Calculated properties

crystal & space group & system & functional & remark & principal ²⁹Si hyperfine value (smallest in size) [MHz] & principal ²⁹Si hyperfine value (middle in size) [MHz] & principal ²⁹Si hyperfine value (largest in size) [MHz] \\
\hline
3C-SiC & F-43m & H interstitial defect, 3C polytype, charge 0, spin 1/2, about Cs symmetry, nucleus: Si with 1 H at 1.66 Å and 3 C at 1.82 Å, with the most spin & HSE06 & this charge is never the stable one; the cell is far too small for this state; the isotropic part lacks core polarization & -24.4 & -24.4 & -82.4 \\
diamond cubic Si & Fd-3m & C on Si's site next to Zn on Si's site, charge 0, spin 1, about C3v symmetry, nucleus: Si with 3 Si at 2.35 Å and 1 Zn at 2.55 Å, with the most spin, mean of 3 alike & HSE06 & the isotropic part lacks core polarization & -42.1 & -42.3 & -92.8 \\
β-Si₃N₄ & P6₃/m & H–P defect pair (Hᵢ–P_Si), charge +1, spin 1/2, about C1 symmetry, nucleus: Si with 4 N at 1.73 to 1.74 Å, 2.66 Å from the atom with the most spin & HSE06 & this charge is never the stable one; the isotropic part lacks core polarization & -2.15 & -2.31 & -3.73 \\
low quartz (SiO₂) & - & Ga at the Si position, charge +1, spin 1, about C1 symmetry, nucleus: Si with 4 O at 1.58 to 1.69 Å, 1.69 Å from the atom with the most spin, the lower in isotropic coupling's size of 2 such & HSE06 & HSE06, which gave the structure, may spread the hole too far; the isotropic part lacks core polarization & 14.2 & 14.7 & 15.6 \\